DFT results

| compound | symmetry | system | theory | work function [eV] |
|---|---|---|---|---|
| Al1 Si1 Ti6(10-11) slab | P-6m2 | terminated by 2 Ti, with 2 Ti and TiSi beneath | DFT (r2SCAN) | 3.78 |
| Ca6In2O | Fm-3m | (110) surface, ending in 2 Ca over Ca2In2O | DFT (r2SCAN) | 3.16 |